Computed values

Recoil-free γ-ray resonance absorption by gold-197 in AuNb2Se4 (P3m1) was studied in r2SCAN+rVV10, where its quadrupolar splitting for Au equals -1.88 mm/s, its Vzz(Au) equals -17.8 ×10²¹ V/m² and its ηQ(Au) equals 0.00.

Within r2SCAN, recoil-free γ-ray resonance absorption by gold-197 in Rb6Au3O (R-3) is found to have a quadrupolar splitting for Au of -0.30 mm/s, a Vzz(Au) of -2.78 ×10²¹ V/m² and a ηQ(Au) of 0.40.

Within r2SCAN+rVV10, the 193Ir Mössbauer spectrum of IrSbS4 (C2/m) is found to have a quadrupolar splitting for Ir of -0.89 mm/s, a Vzz(Ir) of -5.11 ×10²¹ V/m² and a ηQ(Ir) of 0.92.

Within r2SCAN, recoil-free γ-ray resonance absorption by gold-197 in Mg3CuAu2 (Cmmm) is found to have a quadrupolar splitting for Au of 0.33 mm/s, a Vzz(Au) of 3.14 ×10²¹ V/m² and a ηQ(Au) of 0.01.

The 193Ir Mössbauer spectrum of Mg2Ir2Si (Immm) was studied in r2SCAN, where its quadrupolar splitting for Ir equals -6.25 mm/s, its Vzz(Ir) equals -40.5 ×10²¹ V/m² and its ηQ(Ir) equals 0.09.

Within r2SCAN, the 197Au Mössbauer spectrum of Zr3RhIrAuZn3 (P-6) is found to have a quadrupolar splitting for Au of 2.40 mm/s, a Vzz(Au) of 22.6 ×10²¹ V/m² and a ηQ(Au) of 0.00.

Recoil-free γ-ray resonance absorption by gold-197 in AuSn4 (I41/a) was studied in r2SCAN, where its quadrupolar splitting for Au equals 0.09 mm/s.

The 197Au Mössbauer spectrum of AuF3 (P6122) was studied in r2SCAN+rVV10, where its quadrupolar splitting for Au equals -3.64 mm/s, its Vzz(Au) equals -34.3 ×10²¹ V/m² and its ηQ(Au) equals 0.02.

Recoil-free γ-ray resonance absorption by iridium-193 in SrMg4Ir2 (P42/mnm) was studied in r2SCAN, where its quadrupolar splitting for Ir equals 1.37 mm/s, its Vzz(Ir) equals 7.73 ×10²¹ V/m² and its ηQ(Ir) equals 0.99.

Recoil-free γ-ray resonance absorption by iridium-193 in Ca2IrZn3 (P63/mmc) was studied in r2SCAN, where its quadrupolar splitting for Ir equals -2.60 mm/s, its Vzz(Ir) equals -16.9 ×10²¹ V/m² and its ηQ(Ir) equals 0.00.

Recoil-free γ-ray resonance absorption by gold-197 in BaAu2 (I41/amd) was studied in r2SCAN, where its quadrupolar splitting for Au equals 3.57 mm/s, its Vzz(Au) equals 32.6 ×10²¹ V/m² and its ηQ(Au) equals 0.43.

Within r2SCAN, recoil-free γ-ray resonance absorption by iridium-193 in Sr2IrAgC (P4/mmm) is found to have a quadrupolar splitting for Ir of -13.84 mm/s, a Vzz(Ir) of -89.8 ×10²¹ V/m² and a ηQ(Ir) of 0.00.